Computed values

[Boltzmann equation in the hybrid HSE06] LiYF₄ (YLF) (I4₁/a), temperature: 100: mean phonon thermal conductivity at 100 K from Boltzmann transport with the HSE06 hybrid functional = 28.23 W m-1 K-1, lattice thermal conductivity along the least conductive direction at 100 K (BTE, HSE06) = 26.23 W m-1 K-1, HSE06 Boltzmann-transport lattice thermal conductivity anisotropy (highest/lowest direction) at 100 K = 1.23, mean relative phonon linewidth at 100 K (BTE, HSE06) = 0.40 %, relative coherence contribution to the lattice thermal conductivity at 100 K (BTE, HSE06) = 0.41 %